FeRu (R-3m) was studied in r²SCAN, where its enthalpy of formation equals 0.15 eV per atom.
Within r2SCAN+U+rVV10, by a search for non-collinear orders, Fe6In5MnO18 (Pnnm) is found to have a net moment μ_net with unconstrained spin directions of 2.81 μB per formula unit.
GeO7V2 (P21/c) was studied in r2SCAN+rVV10, where its enthalpy of formation equals -2.30 eV per atom.
Cu2Nd2O5 (P42/m) was studied in r2SCAN+U, where its mean atomic volume equals 13.0 Å^3/atom.